First-principles data

Calculations on a Ga-on-As antisite adjacent to a substitutional S impurity at the As site (Ga(As)–S(As)) in zinc blende gallium arsenide (No. 216) (Cs geometry, charge q = -1) with HSE06 at r2SCAN's lattice yield a S–Ga separation averaged over 3 neighbours of the defect's sulfur atom (64-site supercell, single-k-point sampling) of 2.456 Å.